Calculated properties

PBE0@PBE gives a 2D form of O2 Pb1 Sn1 (under an in-plane biaxial strain of +1.6%) an EA of 1.7 eV.
DFT (PBE) gives tetragonal C1 Si2 Sn3 (space group I-4m2, tetragonal) a Debye characteristic temperature from elastic data of 334.0 K.
optB88-vdW gives NaLaHf2O6 (space group P4/mmm) (remark: doubtful) a directional harmonic mean hole mass ⟨1/m_h*⟩⁻¹ of 1.696 m0.
MS2 gives orthorhombic Ba1 O6 Pb1 Ti2 (space group Pmm2, orthorhombic) (remark: doubtful: it includes the strain energy of another functional's geometry) a formation energy per atom of -2.9 eV per atom.
revPBE predicts that cubic Cl6 Cs2 Pb1 V1 (space group Fm-3m, cubic) has a volume per atom of 32 A^3/atom.
DFT (PBEsol) predicts that tetragonal Fe1 Ni1 Pt2 (space group P4/mmm, tetragonal) (remark: doubtful) has a density of electronic states g(E) within roughly 0.2 eV on either side of the Fermi level of 0.824 states/eV per atom and a ⟨v_F⟩ of 3.339 10⁵ m/s.
r2SCAN meta-GGA predicts that a 2D form of Se2 Zr1 has an EA of 5.2 eV.
r2SCAN meta-GGA gives cubic PbTiO3 (space group Pm-3m) (remark: doubtful: it includes the strain energy of another functional's geometry) a formation energy per atom of -2.6 eV per atom. Experiment gives PbTiO3 (P4mm) a formation enthalpy of -1195 kJ/mol (298 K).